Calculated properties

With rev-vdW-DF2, we obtain for CH3CHCH2N(CH3)CH3 adsorbed on NiSi(111) exposing both Ni and Si atoms (remark: this method missed its lab check) an E_f [CH4(g)/NH3(g)/H2(g) reference] of 2.48 eV.

With LAK on r2SCAN geometries, we obtain for an O atom (bonded to 3 In and 1 Ga; 2.93 Å from the defect) at an O vacancy (charge 0; the missing O was bonded to 2 In and 1 Ga; nearest metals Ga at 1.8 Å, In at 2.1 Å, In at 2.6 Å, In at 3.1 Å and In at 3.2 Å) in amorphous In-Ga-Zn oxide (In:Ga:Zn = 10:1:1) (remark: such values missed their lab check; a learned potential made the glass; it may ionize in a larger cell) a C_Q (e²qQ/h) of ¹⁷O of -2.78 MHz.

Calculations on *AlF2 → *AlF + *F over Ru(0001) with harmonic transition-state theory on rev-vdW-DF2 (remark: this method missed its lab check on barriers) yield a log10 of the rate constant of the forward reaction in s⁻¹ at 200 °C of 2.8, a log10 of the rate constant of the forward reaction in s⁻¹ at 300 °C of 4.6, a log10 of the rate constant of the forward reaction in s⁻¹ at 400 °C of 5.8 and a log10 of the reverse reaction rate per site in s⁻¹ at unit coverages and 300 °C of 11.0.

Calculations on perovskite SrTiO3 with 1 Nb for Ti and 1 N for O in 8 formula units (lowest arrangement found, stress-free, space group P1, pseudocubic axes a ≤ b ≤ c) with r2SCAN+rVV10 (remark: this method missed its lab check; the cell is polar, so this may be a frozen ferroelectric's response; omits the quantum motion that keeps real SrTiO3 non-polar) yield a frequency of the soft mode polarized along a of 37 1/cm, a polar soft-mode frequency ωSM along b of 37 1/cm, a soft-mode frequency along the c axis of 226 1/cm, a ratio of the soft-mode dielectric strength to the ionic permittivity along a of 0.19, a relative weight of the soft mode in the phonon part of the permittivity (E ∥ b) of 0.21 and a fraction of the c-axis ionic permittivity due to the soft mode of 0.37.

Calculations on Gd in place of Hf paired with a vacancy of O at the 180° domain wall on (010) in polar orthorhombic (Pca21) HfO2 (with the tetragonal pattern kept and the polar layers in register, charge +1, defect at (0, 0, 0) and (0.25, -0.25, -0.25) of the non-polar parent's cell, 3-fold O site, one defect per 53 Å² of wall) with r2SCAN on r2SCAN+rVV10 geometries (remark: not checked against measurements; the defect's form is only metastable; uncorrected for its images' field, which can attract the wall; the defect changes its form as the wall passes) yield an absolute domain-to-domain energy difference of the defect of 0.167 eV.

Calculations on the reaction AlH2(Me-amd)* → AlH(Me-amd)* + H* on Al/Sc-terminated Al3Sc(111) (Me-amd: N,N'-dimethylacetamidinate) with harmonic transition-state theory on RPBE//rev-vdW-DF2 (remark: no saddle, as the path falls straight to the products) yield a log10 of the reverse reaction rate per site in s⁻¹ at unit coverages and 300 °C of -3.8 and a log10 of the fraction of gas-phase collisions with the surface that lead to reaction at 300 °C of -11.1.

With r2SCAN+rVV10, we obtain for the reaction benzotriazole → C6H4N3* + H* (by N-H scission, opening one of the surface's Si-O bonds) on SiOCH model surface of methylated a-SiO2 (2.8 Si-CH3/nm², 1.4 OH/nm²) (1.45 nm² cell) (remark: not checked against measurements; one patch of a glass that a learned potential made; the slab may have a lower form) a reaction energy to the adsorbed products, relative to the separated reactants of 0.77 eV.

With binary-encounter-Bethe (BEB) theory on Hartree-Fock orbitals with an ωB97M-V threshold, we obtain for gaseous ZnH(SiMe3) (name: hydrido(trimethylsilyl)zinc) (remark: not checked against measurements) a total ionization cross section at an incident electron energy of 70 eV of 15.7 Å², a total ionization cross section at an incident electron energy of 100 eV of 15.1 Å², a total ionization cross section at an incident electron energy of 200 eV of 11.9 Å², a total ionization cross section at an incident electron energy of 500 eV of 7.10 Å² and a total ionization cross section at an incident electron energy of 1000 eV of 4.38 Å².

With ωB97M-V/SMD//B3LYP-D4, we obtain for the H3PO4-aided reaction of Si(OH)3-N(SiH3)2 (SiN cluster model) with liquid water to break the Si-N bond (3 further explicit waters, etchant at 1 mol/L, associative path) (remark: this method missed its lab check) an electronic energy of the pre-reaction complex with respect to the separated reactants of -58.0 kJ mol⁻¹, an electronic energy of the first saddle point (Si–O bond formation) measured from the separated reactants of 4.2 kJ mol⁻¹, a ΔEel (separated reactants → INT1 adduct) of -25.7 kJ mol⁻¹, an electronic energy of the second saddle point (H transfer) relative to the separated-reactant asymptote of -27.3 kJ mol⁻¹, an electronic energy of the adduct intermediate IM2 with respect to the separated reactants of -36.2 kJ mol⁻¹ and an electronic energy of TS3 (Si-N bond cleavage) relative to the separated reactants of -33.3 kJ mol⁻¹.

With transition-state theory on r2SCAN+rVV10, we obtain for the reaction B-O + NH3 → B-NH2 + H-O of one molecule with one B-O bond in BPSG oxide with atomic ratios B/Si = 3/14 and P/Si = 2/14 (simulation cell Si28B6P4O75) (at one 1.36 Å bond picked for a low product, with the attacked B bonded to 3 O, and the leaving O to 1 B and 1 Si at an angle of 149° to the bond) (remark: not checked against measurements; the glass is a bond-switching model; may be several orders of magnitude too high; no tunnelling or back reaction) a log10 rate coefficient (s⁻¹, molecule already at the bond, 25 °C) of -11.2 and a common logarithm of the rate per bond in s⁻¹ at sorption equilibrium with 1 bar of gas at 25 °C of -11.2.

With r2SCAN+rVV10, we obtain for the reaction AlMe3 → AlMe2* + Me* (AlMe3 = trimethylaluminium) at a full inhibitor layer of acetic acid (bound by AcOH → C2H3O2* + ½ H2; 7.4 per nm²), less one molecule per cell, on clean tungsten (110) surface (1.48 nm² cell) (remark: not checked against measurements; the inhibitors move aside, over an unknown barrier) a reaction energy to the adsorbed products, relative to the separated reactants of 0.67 eV.

Calculations on Al on Si's site in β-Si3N4 (P63/m) (charge -1, no free-carrier scattering, 1e20 defects/cm³) with r2SCAN + T-matrix and Boltzmann transport (remark: this method missed its lab check on dopants that give free carriers; the defect's scattering is probably a little low; this method makes the pure crystal's conductivity far too high) yield an in-plane (⊥ c) lattice thermal conductivity at 300 K of 119 W/mK and a κph(300 K) along c of 254 W/mK.